First-principles data

At the r2SCAN level, CuGaGe₂Sr [No. 119] shows a NN Ge–Ge separation of 2.52 Å, a Cu–Ge nearest-neighbor distance of 2.56 Å, a Ga–Ge nearest-neighbor distance of 2.56 Å and a Sr–Ge nearest-neighbor distance of 3.34 Å.
According to r2SCAN, HfNi₂Sn [No. 194] has a C_abs/V of a small sphere in water (400–700 nm) of 12 μm²/μm³ and a C_abs/V of a small sphere in water (700–1350 nm) of 5.9 μm²/μm³.
At the r²SCAN+rVV10 level, BaAgAs [P-6m2] shows an interband absorption edge of 0.72 eV, a fraction of incident sunlight absorbed by an opaque specimen of 61 %, a daylight transmission at 10 nm thickness of 23 %, a hyperbolic bandwidth of 0.00 eV and a mean imaginary part of the interband dielectric function from 800 to 2500 nm of 2.5.
According to r2SCAN, La2CuZn3Ge4 [P-4m2] has a principal EFG component Vzz at the La site of 3.43 ×10²¹ V/m², a La-site field-gradient asymmetry parameter of 0.54, a La quadrupolar coupling constant CQ (absolute value) of 17.1 MHz, a highest nuclear quadrupole resonance frequency of lanthanum of 3.55 MHz, a principal EFG component Vzz at the Cu site of -1.78 ×10²¹ V/m² and a Cu-site field-gradient asymmetry parameter of 0.00.